Calculated properties

According to r²SCAN, As on Si's site in α-quartz SiO2 in P3221 (charge -1) has a Bader charge of O (mean over 2 atoms 1.8 Å from the defect's centre) of -1.42 e, a Bader charge of O (mean over 2 atoms 1.9 Å from the defect's centre) of -1.48 e, a Bader charge of Si (mean over 4 atoms 3.2 Å from the defect's centre) of 3.21 e, a Bader charge of O (mean over 2 atoms 3.4 Å from the defect's centre) of -1.62 e, a Bader charge of O (mean over 2 atoms 3.6 Å from the defect's centre) of -1.62 e and a Bader charge of O (mean over 3 atoms 3.8 Å from the defect's centre) of -1.62 e.